Zr2FeCo3 (space group R-3m) by r2SCAN + SOC => magnetocrystalline anisotropy K -0.067 MJ/m³, magnetocrystalline anisotropy (MCA) -0.0090 meV per magnetic atom
MgAuZn₃ (space group P2₁/m, no. 11), 197Au Mössbauer parameters by r2SCAN => Mössbauer quadrupole splitting of gold -1.98 mm/s, zz component of the Au electric-field-gradient tensor in its principal axis system -18.5 ×10²¹ V/m², (V_xx − V_yy)/V_zz at the Au site 0.25
Sr₂FeGa₃ (space group P6₃/mmc, no. 194) by r2SCAN + SOC => μ_orb of Fe (spins ∥ c) 0.056 Bohr magnetons
ZrTiAu₂Ge₄ (space group P4mm, no. 99) by r2SCAN => zz component of the Au electric-field-gradient tensor in its principal axis system 7.79 ×10²¹ V/m², (V_xx − V_yy)/V_zz at the Au site 0.26, Au quadrupolar coupling constant C_Q (absolute value) 103 MHz, highest Au NQR frequency 52.1 MHz
Hf4MnN2 (space group Cmcm) by r2SCAN => Néel temperature T_N 327 K, MFA critical temperature T_c 441 K, Weiss temperature θ_W -269 K, energy span of the magnon dispersion 170 meV, maximum magnon velocity v_max 87 km/s, spin-wave velocity along the slowest direction 35 km/s
AgZnRhF₆ (space group P3̄1c, no. 163), conduction electrons by r2SCAN + SOC (remark: The electrons are so heavy that they may hop rather than move in bands, which the calculation assumes) => (PF/τ)_max (300 K) 16 ×10¹⁰ W/(m K² s), (PF/τ)_max (600 K) 19 ×10¹⁰ W/(m K² s)
MnRuAs₂ (space group Pmn2₁, no. 31) by r2SCAN + SOC => μ_orb of Mn (spins ∥ c) 0.028 Bohr magnetons, orbital moment μ_L of Mn for spins parallel to the a axis 0.032 Bohr magnetons
Ti₃RhIr₂Ga₃ (space group P6̄2m, no. 189), 193Ir Mössbauer parameters by r2SCAN => Mössbauer quadrupole splitting of iridium 3.49 mm/s, zz component of the Ir electric-field-gradient tensor in its principal axis system 22.6 ×10²¹ V/m², (V_xx − V_yy)/V_zz at the Ir site 0.00